CaEr2Te4 (P2/m) by r2SCAN+rVV10 => volume per atom 34 Å³ per atom
As4 Pd4 Sr3 (Pmmm, no. 47), (111) surface plane by r²SCAN => specific surface energy 0.8 J/m^2
C1 Ge1 Mn2 Y1 (Cmcm, no. 63), (112) surface plane by r²SCAN => E_vac − EF 4.1 eV
Cu(NH3)2(C2N3)2 (P21/c, no. 14), (10-2) surface plane by r2SCAN+rVV10 => ΔE_ads of hydrogen calculated with this attempt's density functional -0.50 eV
BaZrN2 (P4/nmm) by r2SCANh => volume per atom 18 Å³ per atom
Co1 F8 Na6 (Fm-3m, no. 225) by HSE => E_f -2.8 eV per atom
O3-lithium cobalt oxide, (0001) surface plane, no spin by r²SCAN => valence band maximum below the vacuum level 2.4 eV
Zr6ON2 (Pnnm), (012) surface by r²SCAN => E_vac − EF 3.1 eV
SrNb4O6 (P4/mmm) by r²SCAN => bulk elastic modulus 207 GPa
Al15 O32 Rh1 Zn8 (R-3m, no. 166) by r2SCANh => total magnetic moment per atom 0.0 μ_B/atom
Ti7RuAl24 (P4/mmm), (111) surface by r²SCAN => specific surface energy 1.5 J/m^2
Li2 Mg1 Pb1 (Fm-3m, no. 225) by r2SCAN+rVV10 => calculated density 5.33 g/cm³, signed distance to the hull of all other phases (positive above) 32 meV atom⁻¹, cohesive energy (E_coh) 2.34 eV per atom, total DOS at the Fermi energy 0.21 per eV per atom
Bi1 Sc3 Te2 (R-3m, no. 166) by r2SCAN+rVV10 => shear modulus 39 GPa, elastic modulus (E) 99 GPa
Al5O7(OH) (P63mc) by HSE => calculated lowest direct bandgap 6.99 eV, calculated density 3.72 g/cm³, signed distance to the hull of all other phases (positive above) 8 meV atom⁻¹; vs lab value: density = 3720 kg/m³ (tohdite, 298 K)
Cu2HgSnTeS3 (Cm), interstitial H by the study of a defect (r2SCAN, against HSE06's band edges) => defect formation enthalpy at mid-gap EF under the growth conditions most favourable to the defect 1.11 eV
Hg1 S1 Se2 Zn2 (Cmc21, no. 36) by r2SCAN+rVV10 => total magnetic moment per atom 0.0 μ_B/atom